DFT results

| Crystal | Space group | Case | Method | Remark | Result |
|---|---|---|---|---|---|
| diamond cubic Si | Fd-3m | Cu interstitial defect (Cu_i), charge 0, spin 1/2, about Td symmetry, nucleus: Si with 4 Si at 2.36 to 2.39 Å and 1 Cu at 2.71 Å, 2.71 Å from the atom with the most spin, mean of 6 alike | DD-PBE0 on HSE06 geometries | probably depends on the cell's size | N↑ − N↓ in the atom's Voronoi cell 0.011 electrons |
| HfSiO4 | I41/amd | F on O's site next to interstitial H, charge +1, spin 1/2, about C1 symmetry, nucleus: Si with 3 O at 1.60 to 1.61 Å and 1 F at 1.70 Å, 1.98 Å from the atom with the most spin | DFT-HSE06 | this charge is never the stable one | N↑ − N↓ in the atom's Voronoi cell 0.013 electrons; s-projected spin magnetization within the atom's PAW sphere -0.002 electrons; spin-up minus spin-down p occupation in the atom's PAW sphere 0.002 electrons; d-orbital spin population in the atom's PAW sphere 0.008 electrons |
| w-AlN | - | H interstitial defect neighboring a Hf substitutional on Al (H_i–Hf_Al), charge +1, spin 1/2, about Cs symmetry, nucleus: Al with 4 N at 1.88 to 1.90 Å, 3.91 Å from the atom with the most spin, mean of 2 alike | DFT-HSE06 | this charge is never the stable one | N↑ − N↓ in the atom's Voronoi cell 0.013 electrons; s-projected spin magnetization within the atom's PAW sphere 0.003 electrons; spin-up minus spin-down p occupation in the atom's PAW sphere 0.007 electrons; d-orbital spin population in the atom's PAW sphere 0.002 electrons |
| MgO | Fm-3m | F on O's site next to Sc on Mg's site, charge 0, spin 1, about Cs symmetry, nucleus: F with 3 Mg at 1.95 to 1.98 Å and 1 Sc at 2.34 Å, part of the defect, 2.34 Å from the atom with the most spin | PBEsol on HSE06 geometries | the ground state is unsure; not a gapped ground state in this method | N↑ − N↓ in the atom's Voronoi cell 0.136 electrons |